DFT results

When a (11-20)-oriented TiPd₄Al₃ surface (R-3m) (10.9 Å film) is calculated with r²SCAN, the work function is 4.57 eV.